Simulation summary

| Compound | Case | Functional | Remark | Intrinsic barrier from the adsorbed state [eV] | ETS − E_separated reactants [eV] | Activation energy of the reverse reaction, measured from the adsorbed products [eV] | Overall activation energy with desorption included, taken as the largest climb from any state to a later one [eV] |
|---|---|---|---|---|---|---|---|
| α-cristobalite SiO2(101) with 4.9 F atoms per nm² | ligand transfer F* + HI → I* + HF, which hands I to a top Si atom (originally bonded to 3 O and 1 F), simulation cell with a 1.63 nm² cross-section parallel to the surface | RPBE//r2SCAN+rVV10 | r2SCAN+rVV10 missed its lab check on barriers | 1.91 | 2.02 | 1.19 | 2.02 |